Computed values

| Compound | Space group | System | Method | Result |
|---|---|---|---|---|
| MoLuO4 | C2/c | - | hybrid DFT (HSE06) | net magnetic moment μ 0.00 μB per atom |
| kosmochlor (CrNaSi2O6) | - | - | r2SCAN+U | formation enthalpy -2.83 eV per atom |
| perovskite InBiO3 | Pna2_1 | - | hybrid DFT (HSE06) | high-frequency relative permittivity 5.05; frequency of the softest optical mode at the Brillouin-zone center 35 cm⁻¹; max. Gamma-point phonon frequency (incl. LO/TO splitting) 607 cm⁻¹ |
| AuGe | P6_3/mmc | - | Meep, on r2SCAN | wire-grid polarizer extinction ratio at 248 nm 16.3 dB; TM transmittance of the wire-grid polarizer at 248 nm 41 % |
| quaternary Heusler AlCoFeTi | - | temperature: 300 | hybrid DFT (HSE06) | HSE06 lattice thermal conductivity κ_lat in the c direction at room temperature from the phonon Boltzmann equation 91.26 W/(m·K) |
| chalcopyrite ZnGeP2 | I-42d | - | PBEsol, with HSE06's band energies | μ(m*_DOS/m0)^(3/2) for holes 150 cm² V⁻¹ s⁻¹; hole mobility perpendicular to the c axis in a tetragonal, trigonal or hexagonal crystal 430 cm² V⁻¹ s⁻¹ |
| Cu4BaAs2(10-14) slab | R-3m | - | r2SCAN+rVV10 | vacuum work function 3.57 eV |
| ZrPbO4 | I4_1/a | - | r2SCAN's bands fitted to HSE06's (with spin-orbit coupling) | input bandgap (HSE06+SOC) 3.00 eV |